| crystal | space group | system | theory | magnetization M [Bohr magnetons per atom] |
|---|---|---|---|---|
| LaCu2F6 | C2/m | (110) surface, 3.7 Å film | r²SCAN | 0.1 |